{"formula": "reaction Mo(N(CH3)2)4* + H* → Mo(N(CH3)2)3* + HN(CH3)2* on Si-terminated Mo5Si3(110)", "xc": "optB88-vdW//rev-vdW-DF2", "remark": "this method puts whole depositions too far uphill", "reaction energy (each species adsorbed separately) [eV]": -0.63}